crystal, space group, system, theory, result
La3MgPt2AuIn2, #38, -, r2SCAN meta-GGA, principal EFG component Vzz at the Pt site 36.4 ×10²¹ V/m²; ηQ(Pt) 0.20
TiNiPt2, #139, -, r2SCAN meta-GGA, principal EFG component Vzz at the Pt site 11.4 ×10²¹ V/m²; ηQ(Pt) 0.00
Sr3Al2As4, #15, "As self-interstitial, optimal growth conditions for forming the defect", r2SCAN+rVV10 with HSE06 band edges, "E_f(q = 0, EF = E_VBM) 1.17 eV; E_f(q = -1, EF = E_VBM) 1.91 eV"
corundum-type Mg4Nb2O9, -, W-on-Nb substitution, r2SCAN with HSE06 band edges, 0–0 transition energy for hole capture starting from charge state 0 4.30 eV; lattice relaxation energy for hole capture by the 0 charge state 1.03 eV; average phonon energy ⟨ħω⟩ for hole trapping at a defect of charge 0 79 meV; lower bound on the Huang–Rhys factor S for hole capture in charge state 0 13.2; classical NMP hole-capture barrier (initial charge state 0) 2.59 eV; luminescence band maximum for radiative capture of a hole by the defect with charge 0 3.27 eV